Computed values

At the hybrid DFT (HSE06) level, Ag1 Pt6 Zr1 (P4/mmm) ((001)-plane biaxial strain: +2.4%, cell clamped out of plane) shows an electronic DOS in a window of about ±0.2 eV centered on the Fermi energy of 0.667 states/eV per atom.